ωB97X-D3(BJ) run on the product complex of the gas-phase protolysis Ru(Me-amd)2(CO)2 + HCl → Ru(Me-amd)Cl(CO)2 + HMe-amd, singlet; HMe-amd: N,N'-dimethylacetamidine, Me-amd: N,N'-dimethylacetamidinate finished: scissile Ru–N bond distance = 2.17 Å, Mayer bond order of the Ru–N bond broken in the reaction = 0.38, scissile H–Cl bond distance = 2.10 Å, Mayer bond order of the H–Cl bond broken in the reaction = 0.18, r_Ru–Cl (bond formed during the reaction) = 2.42 Å, Mayer bond order of the Ru–Cl bond formed in the reaction = 0.75